{"formula": "LiPbBr3", "sg": "R-3", "xc": "r2SCAN+rVV10", "formation energy [eV/atom]": -1.3}
{"formula": "TbOs2Si2", "sg": "I4/mmm", "xc": "DFT (PBE)", "formation energy [eV/atom]": -0.7}